DFT results

| Compound | Space group | System | Theory | Remark | Result |
|---|---|---|---|---|---|
| Ga4N3F3 | C2 | - | PET-MAD-S 1.6 (machine-learned potential) | - | formation energy -1.29 eV per atom |
| Co3Ni5B4 | Amm2 | - | PET-OMat-S (machine-learned potential) | - | formation energy -0.26 eV per atom |
| Cs4NaLiSb2Cl12 | I4/mmm | -2% uniaxial strain along [001] | PBEsol | - | length of lattice vector a 10.69 angstrom; lattice parameter c 10.36 angstrom; volumetric mass density 3.453 g/cc; average nearest-neighbor distance 2.804 angstrom; d_min(Cs–first shell) 3.722 angstrom; longest center-to-vertex distance in the Cs coordination polyhedron 3.782 angstrom |
| CaY | Pm-3m | -1% uniaxial strain along [110] | PBE | - | softest optical mode frequency at q = 0 (negative if unstable) 172.6 cm⁻¹ |
| Ga3PAsSb | Imm2 | +2.4% uniaxial strain along [001] | PBEsol | - | length of lattice vector a 4.031 angstrom; b-axis length 4.032 angstrom; lattice parameter c 17.59 angstrom; volumetric mass density 5.075 g/cc; average nearest-neighbor distance 2.463 angstrom; d_min(Sb–first shell) 2.599 angstrom |
| Mg2AsCl | P3m1 | +1.2% biaxial strain in the (0001) plane | PBEsol | - | strain energy 2.074 meV atom⁻¹; mean in-plane normal stress in the tension-positive convention 1.197 GPa |
| WMo3S3Se5 | P3m1 | - | r2SCAN | - | mh* (harmonic average over directions) 1.049 m_e |
| FeSb | Cmcm | - | PBEsol | - | atomic volume 16.8 Å³ per atom |
| GeHf5N8 | I-4 | -2.25% biaxial strain in the (001) plane | PBE | doubtful | mh* (harmonic average over directions) 1.532 m_e |
| In7PAs6 | R3 | - | PET-OMat-S (machine-learned potential) | - | incompressibility 49 GPa |
| Na2Zn2O3 | P21/c | -2.4% biaxial strain in the (100) plane | r2SCAN | - | longest center-to-vertex distance in the Zn coordination polyhedron 2.015 angstrom |
| La2GaInO6 | R-3 | - | MACE-MPA-0 (machine-learned potential) | without LO-TO splitting | highest Γ-point phonon frequency 629 cm⁻¹ |
| ZrNbSi2 | Pmmm | at 10 GPa | r2SCAN | - | density of states within about 0.2 eV of the Fermi energy 0.493 states/eV per atom |
| Sn2GeSi7 | R3m | +1.5% biaxial strain in the (0001) plane | PET-OMAD-S (machine-learned potential) | - | atomic volume 23.4 Å³ per atom |
| chalcopyrite CuGaTe2 | - | - | PET-OMat-S (machine-learned potential) | - | atomic volume 28.2 Å³ per atom |
| Mg5SeTe4 | R3m | - | PBEsol | - | electron band mass 0.20 m_e |